| Compound | Symmetry | Method | Remark | Result |
|---|---|---|---|---|
| Rb₂CuGaI₆ | P1 | r2SCAN+rVV10 | - | volumetric mass density 4.31 g/cm³; decomposition energy ΔE_d (compound minus competing phases) 53 meV atom⁻¹; cohesive energy 2.66 eV/atom |
| KPt4Si4 | I4/m | r2SCAN meta-GGA | - | magnetic moment 0.00 μ_B/atom |
| graphite fluoride (CF) | P3̄m1 | r2SCAN+rVV10 | - | E_f -0.96 eV/atom |
| PaUTc2 | Fm-3m | r2SCAN meta-GGA | - | cell volume per atom 19.8 Å3/atom |
| PbSb2O6-type CaSb₂O₆ | - | HSE06 hybrid DFT | - | calculated lowest direct bandgap 5.25 eV; volumetric mass density 5.23 g/cm³; decomposition energy ΔE_d (compound minus competing phases) -98 meV atom⁻¹ |
| Tm₂Te₃ | Fddd | HSE06 hybrid DFT | 4f levels left out | calculated lowest direct bandgap 1.10 eV |
| Cu2MnF6 | P21/c | r2SCAN+U | - | volumetric mass density 4.59 g/cm³; decomposition energy ΔE_d (compound minus competing phases) 7 meV atom⁻¹ |
| LaFe12 | I4/mmm | r2SCAN meta-GGA | - | volumetric mass density 7.56 g/cm³; decomposition energy ΔE_d (compound minus competing phases) 83 meV atom⁻¹; cohesive energy 4.53 eV/atom; total DOS at the Fermi energy 0.65 per eV per atom |